Computed values

With optB86b-vdW, we obtain for a bilayer of BiTeCl (Te-Bi-Cl from the bottom) in AbC AcB stacking (sites lettered from the bottom, anions in capitals) (remark: not checked against measurements; sensitive to the choice of valence shells) an interlayer gap Δz between the interfacial atomic planes of 3.023 Å.
With rev-vdW-DF2, we obtain for SiHI2_ad on the Si termination of tetragonal WSi2(112) already bearing Cl adatoms at an areal density of 8.0 nm⁻² (1.24 nm² cell) (remark: the surface itself rearranges; the layer rearranges into a lower form than its reference; the layer has a lower arrangement that the search missed; may include a further rebuilding of the surface) a shortest Si(adsorbate)–Si(surface) bond length of 2.43 Å, a longest I–Si bond in the adsorbed species of 2.48 Å and a Si–H bond length in the adsorbate of 1.49 Å.
With r²SCAN-D4//ωB97X-D3(BJ), we obtain for gaseous Ir(OH)3F3 (remark: strong spin-orbit coupling is left out) an energy of the doublet relative to the quartet of 41.4 kJ/mol.
Calculations on the reaction Si(CH3)3(N(C(CH3)(NCH3))(CH3))* → Si(CH3)2(N(C(CH3)(NCH3))(CH3))* + CH3* on Co(0001) with RPBE//rev-vdW-DF2 (remark: the reactant is unbound in this method, so this means little) yield a forward activation barrier from the adsorbed reactant of 1.17 eV.